DFT results

Within PBE, Hf2VC3 [C2/m] is found to have a volume per atom of 11.5 A^3/atom. Within LDA, the (001) facet of MoCr$_2$Si$_6$ [C222, orthorhombic] (12.9 Å film) (remark: doubtful: it includes the strain energy of another functional's geometry) is found to have a specific surface energy of 2.29 J/m². Within HSE06@PBE, a (001) surface slab of MgSiO$_3$ (about 7 Å thick) is found to have a computed smallest direct gap of 5.040 eV. Within LDA, the (001) surface of CdAl5 [P2/m] (7.2 Å film) is found to have a work function φ of 4.22 eV. Within PBE, a (100) surface slab of Ba$_2$PdO$_3$ (about 10 Å thick, with Sr for the outermost Ba) is found to have a work function φ of 2.82 eV. GeSi$_9$C$_4$ [Cm, monoclinic] was studied in r2SCAN, where its density of states within about 0.4 eV of the Fermi energy equals 0.082 states/eV per atom. Within PBEsol, MnAu2Al [Fm-3m] is found to have a formation energy per atom of -0.22 eV atom⁻¹. Within PBE, the (101) facet of CsFe$_2$As$_2$ [I4/mmm, tetragonal] (7.2 Å film) is found to have a density of states within about 0.2 eV of the Fermi energy of 0.760 states/eV per atom, a spin polarization near the Fermi level of -46.16 % and a maximum spin magnetic moment on a single atom of 2.220 Bohr magnetons. A neutral O interstitial in Al2NP [R-3m] (28-atom cell, from the pure elements) was studied in r2SCAN (remark: doubtful), where its defect formation enthalpy ΔH$_f$ equals -3.44 eV. A neutral N monovacancy in HfZrN$_2$ [I4$_1$/amd, tetragonal] (32-atom cell, from the pure elements) was studied in PET-OMat-S (machine-learned potential), where its defect formation enthalpy ΔH$_f$ equals 3.35 eV. Within PBEsol, the (100) facet of CoNiB$_2$ [C2/m, monoclinic] (3.6 Å film) is found to have an average nearest-neighbor distance of 1.947 angstrom, a separation of the film's two opposite outermost atomic planes of 2.042 angstrom and a minimum distance between any two atoms of 1.827 angstrom. Within PBE+D3(BJ), the (11$\bar{2}$0) facet of ZnSiN$_2$ [R3m, rhombohedral] (9.3 Å film) (remark: doubtful: it includes the strain energy of another functional's geometry) is found to have a specific surface energy of 1.38 J/m². VMo$_3$Co$_4$Si$_4$ [P$\bar{4}$3m, cubic] was studied in PBE, where its formation energy per atom equals -0.28 eV atom⁻¹. HfTiSi$_2$ [P2$_1$/m, monoclinic] was studied in SevenNet-0 (machine-learned potential), where its volume per atom equals 16.2 A^3/atom. Within PBE, a neutral C vacancy in Ga2CO [P3m1] (36-atom cell, from the pure elements) (remark: doubtful: it includes the strain energy of another functional's geometry) is found to have a defect formation enthalpy ΔH$_f$ of -0.48 eV. A neutral Nb-on-Al antisite (site 5 of 6) in TiTa2NbAl12 [Pmmm] (32-atom cell) was studied in rSCAN, where its density of states within about 0.4 eV of the Fermi energy equals 0.278 states/eV per atom.